Computed values

Crystal, Space group, System, Method, Result, observed
HfGeSiO6, P2, -, DFT-r2SCAN, formation energy per atom -2.77 eV atom⁻¹, -
PtPdNi2, C2/m, -, SevenNet-l3i5 (machine-learned potential), formation energy per atom 0.01 eV atom⁻¹, -
MgTiO3 (magnesium titanate), P4mm, -, GW (G₀W₀@PBE), calculated lowest direct bandgap 5.029 eV, MgTiO3 (R-3): band gap 3.7 eV (298 K)
Fe2PtPdNi4, Amm2, -1.5% uniaxial strain along [001], EAM (force field), volume per atom 11.9 Å³/atom, -
MgPbO3, R3c, -, r2SCAN+rVV10, bulk modulus K 138 GPa, -
Be2YN2Cl, P-6m2, +1.6% biaxial strain in the (0001) plane, PET-OMat-S (machine-learned potential), strain-induced change in total energy 6.058 meV per atom; mean in-plane stress (negative in compression) 5.021 GPa, -
Ru3PtNi3Ge4, P3m1, -1.5% biaxial strain in the (0001) plane, DFT-PBE, density of states within about 0.4 eV of the Fermi energy 0.707 states/eV per atom, -
ScAlN2, P3m1, on the lattice of InAlN2, DFT-r2SCAN, hole effective mass (harmonic mean over directions) 2.346 m₀, -
MnFe2Pt3, P2/m, -, DFT-PBE, magnetic moment 1.77 μB per atom, -
CdAs2 (cadmium diarsenide), Pna21, -, DFT-PBE, density 5.085 g/cm3; mean NN distance 2.518 Å; unit cell dimension a 10.48 Å; b lattice parameter 5.777 Å; lattice constant c 5.656 Å; average distance from the As site to its 2 nearest neighbors 2.464 Å, "CdAs2 (tetragonal, I4122): density 5.88 g/cm³"
BSb, -, "sheet, +2% biaxial strain in its plane", DFT-PBEsol, strain-induced change in total energy 18.51 meV per atom; mean normal membrane stress (tension positive) 2.370 N/m, -
MnS2 (manganese disulfide), Fd-3m, "+1.5% uniaxial strain along [111], other dimensions held", DFT-PBE, magnetic moment 0.96 μB per atom, -